At the PBEsol level, TaCu (P4/nmm) (remark: doubtful: it includes the strain energy of another functional's geometry) shows a ΔE relative to the CuPt-type structure of -133.3 meV atom⁻¹.
At the MACE-MPA-0 (machine-learned potential) level, WCu (P4/nmm) shows a ΔE relative to the CuPt-type structure of -80.80 meV atom⁻¹.
According to LDA, CsCl-type ScMg (started as CsCl type) (remark: doubtful: it includes the strain energy of another functional's geometry) has a ΔE relative to the CuPt-type structure of -60.63 meV atom⁻¹.